clean (110) surface of tungsten, reaction thiophene → C4H3S* + H* (by C-H scission), 1.13 nm² cell, gas at 10 Pa by transition-state theory on rev-vdW-DF2//r2SCAN+rVV10 (remark: this method missed its lab check on sticking probabilities; with estimated vibrations) -> log10 k_fwd (k_fwd in s⁻¹, adsorbed reactant) at 250 °C 5.6
non-crystalline Al2O3 with 7.2 surface OH groups per square nanometer, reaction O-H* + Ru(EtCp)2 → O-Ru(EtCp)* + EtCpH (Ru(EtCp)2 = bis(ethylcyclopentadienyl)ruthenium) at a full inhibitor layer of aniline (bound by aniline + OH* → C6H6N* + H2O; 4.5 per nm²), 1.11 nm² cell, gas at 10 Pa by transition-state theory on optB88-vdW//r2SCAN+rVV10 (remark: not checked against measurements; from a constrained structure, not a true saddle; one patch of a glass that a learned potential made; the slab has a lower form; with estimated vibrations) -> log10 k_fwd (k_fwd in s⁻¹, adsorbed reactant) at 250 °C -76.2
non-crystalline SiO2 with 4.1 surface OH groups per square nanometer, reaction O-[C4H12NSi]* + AlMe2(OiPr) → O-AlMe(OiPr)* + [C4H12NSi]Me (AlMe2(OiPr) = isopropoxodimethylaluminium) at a full inhibitor layer of bis(dimethylamino)dimethylsilane (bound by SiMe2(NMe2)2 + H* → SiC4H12N* + C2H7N; 2.1 per nm²), less one molecule per cell,, 1.45 nm² cell, gas at 10 Pa by transition-state theory on rev-vdW-DF2//r2SCAN+rVV10 (remark: not checked against measurements; one patch of a glass that a learned potential made; the reference layer relaxed to a lower form; the slab has a lower form; with estimated vibrations) -> log10 k_fwd (k_fwd in s⁻¹, adsorbed reactant) at 250 °C -9.3
non-crystalline HfO2 with 6.7 surface OH groups per square nanometer, reaction [C5H7O2]* + Hf(NEtMe)4 → NEtMe* + [C5H7O2]Hf(NEtMe)3* (Hf(NEtMe)4 = tetrakis(ethylmethylamido)hafnium) at a full inhibitor layer of acetylacetone (enol) (bound by Hacac + OH* → C5H7O2* + H2O; 3.3 per nm²), 1.19 nm² cell, gas at 10 Pa by transition-state theory on optB88-vdW//r2SCAN+rVV10 (remark: not checked against measurements; a higher saddle may lie on the way; an unconfirmed saddle; crowded by its periodic images; one patch of a glass that a learned potential made; with estimated vibrations) -> log10 k_fwd (k_fwd in s⁻¹, adsorbed reactant) at 250 °C -14.0
non-crystalline Si3N4 with 4.3 surface NH2 and 4.3 surface NH per square nanometer, reaction [C4H7O2]* + MoCl5 → Cl* + [C4H7O2]MoCl4 at a full inhibitor layer of butanoic acid (bound by nPrCOOH + NH2* → C4H7O2* + NH3; 4.3 per nm²), less one molecule per cell,, 1.16 nm² cell, gas at 10 Pa by transition-state theory on HSE06-D3(BJ)//r2SCAN+rVV10 (remark: not checked against measurements; an unconfirmed saddle; its edge-sharing tetrahedra may be unusually reactive; one patch of a glass that a learned potential made; the slab has a lower form; with estimated vibrations) -> log10 k_fwd (k_fwd in s⁻¹, adsorbed reactant) at 400 °C -4.0
wurtzite CoO(0001) with 5.7 bridging OH per nm² (a model of native cobalt oxide), reaction HfCl4 → HfCl3* + Cl* at a full inhibitor layer of butanethiol (bound by BuSH + OH* → C4H9S* + H2O; 5.7 per nm²), less one molecule per cell,, 1.40 nm² cell, gas at 10 Pa by transition-state theory on optB88-vdW//r2SCAN+rVV10 (remark: not checked against measurements; from a constrained structure, not a true saddle; the top may be a constrained point on the way into the layer; this method nearly closes the oxide's gap; with estimated vibrations) -> log10 k_fwd (k_fwd in s⁻¹, adsorbed reactant) at 250 °C -0.1
clean (0001) surface of ruthenium, reaction Hthd → thd* + H* (by O-H scission; Hthd = 2,2,6,6-tetramethyl-3,5-heptanedione (enol)), 1.57 nm² cell, gas at 10 Pa by transition-state theory on optB88-vdW//r2SCAN+rVV10 (remark: r2SCAN+rVV10 missed its lab check on sticking probabilities; with estimated vibrations) -> log10 k_fwd (k_fwd in s⁻¹, adsorbed reactant) at 250 °C 7.6
hydroxylated ZrO2(-111) in the monoclinic phase, with 4.5 bridging OH/nm², reaction O-H* + Ru(EtCp)(NC4H4) → O-Ru(NC4H4)* + EtCpH (Ru(EtCp)(NC4H4) = (ethylcyclopentadienyl)(pyrrolyl)ruthenium), 1.33 nm² cell, gas at 10 Pa by transition-state theory on rev-vdW-DF2//r2SCAN+rVV10 (remark: this method missed its lab check on sticking probabilities; a higher saddle may lie on the way; with estimated vibrations) -> log10 k_fwd (k_fwd in s⁻¹, adsorbed reactant) at 250 °C -3.3
clean (110) surface of molybdenum, reaction MoOCl4 → MoOCl3* + Cl* at a full inhibitor layer of aniline (bound by aniline → C6H6N* + ½ H2; 2.6 per nm²), less one molecule per cell,, 1.54 nm² cell, gas at 10 Pa by transition-state theory on optB88-vdW//r2SCAN+rVV10 (remark: not checked against measurements; with estimated vibrations) -> log10 k_fwd (k_fwd in s⁻¹, adsorbed reactant) at 400 °C 11.2
bare TiN(100), reaction benzaldehyde → C7H5O* + H* (by C-H scission, with the H going to the surface's N), 1.16 nm² cell, gas at 10 Pa by transition-state theory on optB88-vdW//r2SCAN+rVV10 (remark: r2SCAN+rVV10 missed its lab check on sticking probabilities; with estimated vibrations) -> log10 k_fwd (k_fwd in s⁻¹, adsorbed reactant) at 250 °C -5.8
amorphous TiO2 with 4.1 OH per nm², reaction HfCl4 → HfCl4* (between the inhibitors) at a full inhibitor layer of trimethoxy(propyl)silane (bound by Si(nPr)(OMe)3 + H* → SiC5H13O2* + CH4O; 2.0 per nm²), 1.46 nm² cell, gas at 10 Pa by transition-state theory on HSE06-D3(BJ)//r2SCAN+rVV10 (remark: not checked against measurements; from a constrained structure, not a true saddle; one patch of a glass that a learned potential made; the top may be a constrained point on the way into the layer; with estimated vibrations) -> log10 k_fwd (k_fwd in s⁻¹, adsorbed reactant) at 250 °C 4.9
clean (111) surface of copper, reaction HfCpCl3 → HfCl3* + C5H5* (HfCpCl3 = trichloro(cyclopentadienyl)hafnium) at a full inhibitor layer of aniline (bound by aniline → C6H6N* + ½ H2; 5.4 per nm²), 1.48 nm² cell, gas at 10 Pa by transition-state theory on rev-vdW-DF2//r2SCAN+rVV10 (remark: not checked against measurements; a surface atom is drawn up, over an unknown barrier; from a constrained structure, not a true saddle; with estimated vibrations) -> log10 k_fwd (k_fwd in s⁻¹, adsorbed reactant) at 250 °C -18.4
amorphous MoO3 surface bearing 4.1 OH groups per square nanometer, a model of the native oxide on Mo metal, reaction Ru(tmm)(CO)3 → Ru(tmm)(CO)2* + CO (Ru(tmm)(CO)3 = tricarbonyl(trimethylenemethane)ruthenium) at a full inhibitor layer of (dimethylamino)trimethylsilane (bound by SiMe3(NMe2) + H* → SiC3H9* + C2H7N; 2.7 per nm²), less one molecule per cell,, 1.46 nm² cell, gas at 10 Pa by transition-state theory on rev-vdW-DF2//r2SCAN+rVV10 (remark: not checked against measurements; a structure isn't fully relaxed; from a constrained structure, not a true saddle; one patch of a glass that a learned potential made; with estimated vibrations) -> log10 k_fwd (k_fwd in s⁻¹, adsorbed reactant) at 250 °C -4.4
amorphous WO3 with 4.1 OH per nm² (a model of tungsten's native oxide), reaction AcOH → OAc* + H* (by O-H scission; AcOH = acetic acid), 1.46 nm² cell, gas at 10 Pa by transition-state theory on rev-vdW-DF2//r2SCAN+rVV10 (remark: this method missed its lab check on sticking probabilities; a higher saddle may lie on the way; an unconfirmed saddle; one patch of a glass that a learned potential made; with estimated vibrations) -> log10 k_fwd (k_fwd in s⁻¹, adsorbed reactant) at 250 °C 5.2